Calculated properties

ZnTe in F-43m, As atom occupying a Zn lattice site, in the growth that favours it most, with chemical potentials relative to the elements of 0 eV for As and -1.06 eV for Zn by r2SCAN+rVV10 with HSE06 band edges (remark: not checked against measurements) => formation energy E_f of the defect with charge +1 for a Fermi level at the top of the valence band 0.57 eV, formation energy E_f of the defect with charge 0 for a Fermi level at the top of the valence band 1.80 eV, formation energy E_f of the defect with charge -1 for a Fermi level at the top of the valence band 3.23 eV, formation energy E_f of the defect with charge -2 for a Fermi level at the top of the valence band 5.47 eV, formation energy E_f of the defect with charge -3 for a Fermi level at the top of the valence band 7.60 eV, defect formation energy at mid-gap 1.73 eV
SiCl3N(C(CH3)(NCH3))(CH3) adsorbed on Ni/Si-terminated NiSi(111) by optB88-vdW//rev-vdW-DF2 (remark: the same calculation in rev-vdW-DF2 missed its lab check; a lower, chelated state may have been missed) => adsorption energy E_ads (negative = bound) -1.35 eV, formation energy with gas-phase CH4, NH3, SiH4, HCl and H2 molecules as reference -0.05 eV
gaseous [V(OiPr)4]2 by PBE0-D3(BJ) (remark: a ground state's spin is unsure) => total dipole moment 0.00 D, orbital energy of the HOMO -6.33 eV, calculated E_gap (HOMO-LUMO) 4.43 eV, ZPE 2076.0 kJ mol⁻¹, standard molar entropy S°_m(298 K) 1096 J/(mol K), harmonic wavenumber of the strongest infrared band 658 cm⁻¹
dissociation of Al(CH3CH(CH2)CH3)(CH3)* into Al(CH3)* and CH3CH(CH2)CH3* on Al-terminated γ-TiAl(110) by harmonic transition-state theory on RPBE//rev-vdW-DF2 (remark: no saddle, as the path falls straight to the products) => log10(k1/s⁻¹), forward step, T = 200 °C 12.0, log10(k1/s⁻¹), forward step, T = 300 °C 12.2, log10(k1/s⁻¹), forward step, T = 400 °C 12.3, log10 kb (s⁻¹ per site, unit coverages) at 300 °C 9.1
Ru in P6_3/mmc, (0001) cleavage with Be replacing Ru atoms at the fracture plane, 3.95 Be per nm² or 1 per 4 primitive cells of the plane, neutral cell, cut between atomic planes 2.13 Å apart by r2SCAN => unrelaxed separation energy at an opening displacement of 2.2 Å 4.896 J m⁻², rigid separation energy in the large-separation limit 5.371 J m⁻²
CH2CCCCH2* → CH2CC* + CH2C* on Ru/Si-terminated RuSi(110) with the CsCl structure by r2SCAN+rVV10//rev-vdW-DF2 (remark: the same calculation in rev-vdW-DF2 missed its lab check) => forward barrier Ea,fwd, referenced to the adsorbed reactant 0.91 eV, saddle-point energy with respect to the gaseous reactant -1.87 eV
otherwise clean 2×1 Si0.75Ge0.25(001), reaction H* + H* → H2(g) (recombinative desorption) at the two atoms of one dimer (Si-H and Si-H), 2.41 nm² cell by RPBE//r2SCAN+rVV10 (remark: not checked against measurements; one random arrangement of the alloy) => reaction energy with products at infinite separation 1.61 eV, surface reaction energy excluding product desorption 1.63 eV, ΔE_des of the gaseous product -0.02 eV
dissociation of adsorbed cyclo[C(CH2CH3)(SiH)CHCHCHCH] into adsorbed EtCp and SiH on the Si-terminated IrSi(011) surface (lattice parameters b < a < c) by r2SCAN+rVV10//rev-vdW-DF2 (remark: not checked against measurements) => reaction energy with each species adsorbed separately 0.16 eV